Calculated properties

With DD-r²SCAN, we obtain for the O–H complex (O_{As}–H_{i}) in zinc blende GaAs (F-43m, #216) (total magnetization (μB): 0 for q = +2, 1 for q = +1) (remark: one charge is never the lowest (negative U); one vibration describes it poorly; such barriers missed their lab check, and real ones can be far lower) an Eb,p (classical, CC diagram, q = +1 before capture) of 0.00 eV and a Marcus barrier for valence-band hole capture by the +1 charge state of 0.00 eV. Calculations on the Y–vacancy complex (Y_{Zr}–V_{O}) in ordered Hf0.5Zr0.5O2 (Pc, #7) (1Hf+2Zr-coordinated O site (mean 2.11 Å), net spin polarization 1 μB in the +2 charge state and 0 μB in the +1 charge state) with r2SCAN (remark: one charge would lose its carrier to a band; from an extrapolated curve; such barriers missed their lab check, and real ones can be far lower) yield a classical activation energy for electron capture at charge +2, from the CC diagram of 1.87 eV. With HISS, we obtain for C at the Al position in sapphire (Al2O3) (total magnetization (μB): 2 for q = +3, 1 for q = +2) (remark: such barriers missed their lab check, and real ones can be far lower) an Eb,p (classical, CC diagram, q = +2 before capture) of 0.11 eV and a Marcus barrier for valence-band hole capture by the +2 charge state of 0.11 eV. Calculations on Mg on Hf's site next to interstitial H in monoclinic HfO2 (P21/c) (net spin 1 μB at charge 0 and 0 μB at charge -1) with r2SCAN (remark: one charge is never the lowest (negative U); the host also self-traps holes; from an extrapolated curve; such barriers missed their lab check, and real ones can be far lower) yield an Eb,p (classical, CC diagram, q = -1 before capture) of 0.21 eV and a Marcus barrier for valence-band hole capture by the -1 charge state of 0.24 eV. With DD-r²SCAN, we obtain for Au on Mg's site in MgO (Fm-3m) (net spin 0 μB at charge +3 and 1 μB at charge +2) (remark: such barriers missed their lab check, and real ones can be far lower) an Eb,p (classical, CC diagram, q = +2 before capture) of 0.00 eV and a Marcus barrier for valence-band hole capture by the +2 charge state of 0.00 eV. Calculations on As on Si's site next to Sb on Si's site in diamond cubic Si (Fd-3m) (net spin 1 μB at charge +1 and 0 μB at charge 0) with HSE06 (remark: it has rearranged away from the named sites; the pair isn't bound at some charges; one vibration describes it poorly; from an extrapolated curve; such barriers missed their lab check, and real ones can be far lower) yield a classical activation energy for electron capture at charge +1, from the CC diagram of 0.00 eV and an Eb,p (classical, CC diagram, q = 0 before capture) of 0.02 eV. Calculations on Fe at the Ti position in rutile (TiO2) (total magnetization (μB): 4 for q = 0, 5 for q = -1) with r2SCAN (remark: the carrier changes its orbital on the way; depends on the cell's size; from an extrapolated curve; such barriers missed their lab check, and real ones can be far lower) yield a classical activation energy for electron capture at charge 0, from the CC diagram of 0.05 eV. Calculations on Co at the Al position in rhombohedral perovskite AlLaO3 (M_tot = 2 μ_B at q = 0, M_tot = 3 μ_B at q = -1, metastable state at q = 0) with DD-r²SCAN (remark: a lower electronic state was found; from an extrapolated curve; such barriers missed their lab check, and real ones can be far lower) yield an Eb,p (classical, CC diagram, q = -1 before capture) of 0.33 eV. Calculations on Cu at the Si position in zinc blende Si0.5Ge0.5 (ordered-alloy cell, N↑ − N↓ equivalent to 1 μB with defect charge -2 and 0 μB with defect charge -3) with HSE06 (remark: from an extrapolated curve; such barriers missed their lab check, and real ones can be far lower) yield an Eb,p (classical, CC diagram, q = -3 before capture) of 1.85 eV. With r2SCAN, we obtain for Bi at the Y position in C-type Y2O3 (on Y bonded to 6 O at 2.28 Å on average, magnetization 1 μB per cell at charge +1 and 0 μB per cell at charge 0) (remark: one charge is never the lowest (negative U); such barriers missed their lab check, and real ones can be far lower) a classical activation energy for electron capture at charge +1, from the CC diagram of 1.78 eV and a Marcus-theory energy barrier to electron capture, initial charge +1 of 2.06 eV. With DD-r²SCAN, we obtain for In at the Sn position in cassiterite (SnO2) (total magnetization (μB): 1 for q = 0, 0 for q = -1) (remark: such barriers missed their lab check, and real ones can be far lower) a classical activation energy for electron capture at charge 0, from the CC diagram of 0.38 eV. Calculations on interstitial H in zinc-blende GaP (F-43m) (net spin 1 μB at charge 0 and 0 μB at charge -1, in a metastable form at charge -1) with HSE06 (remark: one charge is never the lowest (negative U); from an extrapolated curve; such barriers missed their lab check, and real ones can be far lower) yield a classical activation energy for electron capture at charge 0, from the CC diagram of 0.17 eV. With HISS, we obtain for O at the F position in CaF2 (Fm-3m, #225) (total magnetization (μB): 1 for q = +2, 0 for q = +1) (remark: such barriers missed their lab check, and real ones can be far lower) an Eb,p (classical, CC diagram, q = +1 before capture) of 0.06 eV and a Marcus barrier for valence-band hole capture by the +1 charge state of 0.07 eV. With HISS, we obtain for Sb at the N position in wurtzite AlN (P6_3mc, #186) (total magnetization (μB): 3 for q = +3, 2 for q = +2) (remark: the spin is unsure; such barriers missed their lab check, and real ones can be far lower) an Eb,p (classical, CC diagram, q = +2 before capture) of 0.10 eV and a Marcus barrier for valence-band hole capture by the +2 charge state of 0.08 eV. Calculations on As at the Zn position in B4 ZnO (total magnetization (μB): 0 for q = +3, 1 for q = +2) with HISS (remark: one charge is never the lowest (negative U); from an extrapolated curve; such barriers missed their lab check, and real ones can be far lower) yield a classical activation energy for electron capture at charge +3, from the CC diagram of 0.19 eV, a Marcus-theory energy barrier to electron capture, initial charge +3 of 0.22 eV and a Marcus barrier for valence-band hole capture by the +2 charge state of 0.21 eV. With DD-r²SCAN, we obtain for C on Si's site next to P on Si's site in 4H-SiC (P63mc) (on the quasi-cubic site of Si and the quasi-cubic site of Si, net spin 1 μB at charge 0 and 0 μB at charge -1) (remark: one charge is never the lowest (negative U); such barriers missed their lab check, and real ones can be far lower) a classical activation energy for electron capture at charge 0, from the CC diagram of 0.04 eV, a Marcus-theory energy barrier to electron capture, initial charge 0 of 0.05 eV and a Marcus barrier for valence-band hole capture by the -1 charge state of 1.98 eV.